With r2SCAN+U, we obtain for CuMn(HF₂)₂F₂ [P2₁/c] an energy of formation of -2.1 eV/atom.
Calculations on TiSCl [P3̄m1] with rev-vdW-DF2 yield an energy of formation of -1.6 eV/atom.
Calculations on Mn8Co3Ni3Pt2 [Pm-3m] with DFT (r2SCAN) yield an energy of formation of -0.4 eV/atom.
Calculations on YScS₂ [R3̄m] with DFT (r2SCAN) yield an energy of formation of -2.2 eV/atom.
Calculations on MnV₄N₅ [Cm] with DFT (r2SCAN) yield an energy of formation of -1.2 eV/atom.
Calculations on Si₃H₃OBr₇·2H₂O [P1] with r2SCAN+D4 yield an energy of formation of -0.9 eV/atom.
With DFT (r2SCAN), we obtain for Li₃ScZn₄ [I4̄2d] an energy of formation of -0.2 eV/atom.
Calculations on Mn4FeIr3 [P4/mmm] with DFT (r2SCAN) yield an energy of formation of -0.4 eV/atom.
With optB88-vdW, we obtain for NbHSe₂ [P6₃/mmc] an energy of formation of -0.8 eV/atom.
With r2SCAN+U, we obtain for Cs₂CoO₃ [C2] an energy of formation of -1.3 eV/atom.
With DFT (r2SCAN), we obtain for RbK₅O₃ [I4̄m2] an energy of formation of -1.1 eV/atom.
Calculations on NiCo₂O₄ [Imma] with DFT (r2SCAN) yield an energy of formation of -1.3 eV/atom.